Simulation summary

Formula  Case  Method  Remark  E_coads of both molecules before reaction (negative if bound) [eV]
hydroxylated α-cristobalite SiO2(101) with 4.9 single silanols per nm²  etch step (*O)3Si(OH) + HCl(g) + H2O(g) → (*O)3SiCl + H2O(g) + H2O(g) (HCl replacing OH, with H2O as the proton's relay), cell area 1.63 nm²  r²SCAN+rVV10  not checked against measurements; a proton is already shared or passed in the adsorbed state  -1.40